Compound  Space group  Case  Functional  Remark  Surface energy [J/m2]
MgH2OCl2  Pnma, No. 62  (100) slab, t_film = 13.2 Å  TPSS  doubtful: it includes the strain energy of another functional's geometry  0.18
Sr2Ni2Sn2N  C2/m, No. 12  (010) slab, t_film = 6.2 Å  SevenNet-l3i5 (machine-learned potential)  -  0.79
PdNi2InSb  P3m1  (11-20) surface, 6.3 Å film  PET-OMat-S (machine-learned potential)  -  0.96
PbS  P21/m  (010) surface, 8.0 Å film  WC  doubtful: it includes the strain energy of another functional's geometry  0.25
Pt2Pd3Cu  P4/mmm, No. 123  (101) slab, t_film = 10.7 Å  HSE  doubtful: it includes the strain energy of another functional's geometry  1.62
Hf3NiGe2  Pnma, No. 62  (100) slab, t_film = 5.3 Å  GGA-PBEsol  -  2.05
CuInSn  F-43m  (110) surface, 8.9 Å film  r²SCAN  -  0.62
BaZnSn2  Cmcm, No. 63  (001) slab, t_film = 7.1 Å  HSE  doubtful: it includes the strain energy of another functional's geometry  0.61
VN  I41md  (110) surface, 6.6 Å film  SevenNet-0 (machine-learned potential)  -  2.17
SrHF (strontium hydride fluoride)  P4/nmm, No. 129  (101) slab, t_film = 13.3 Å  LDA  doubtful: it includes the strain energy of another functional's geometry  0.46
CoPtNi2  I4/mmm, No. 139  (100) slab, t_film = 3.6 Å  optB88-vdW  doubtful: it includes the strain energy of another functional's geometry  2.47
HfRhAs  P-62m, No. 189  (10-10) slab, t_film = 22.9 Å  r²SCAN  -  1.95
Sc3Ga  Pm-3m  (111) surface, 10.0 Å film  HSE12s  doubtful: it includes the strain energy of another functional's geometry  1.16
Sr6Pt2Au  P-31m  (11-20) surface, 3.7 Å film  r²SCAN  -  0.65
YNi2CuGa4  R-3m  (11-20) surface, 10.1 Å film  LDA  doubtful: it includes the strain energy of another functional's geometry  1.45
Mn5Al  Cmmm, No. 65  (100) slab, t_film = 3.9 Å  r²SCAN  doubtful: it includes the strain energy of another functional's geometry  2.76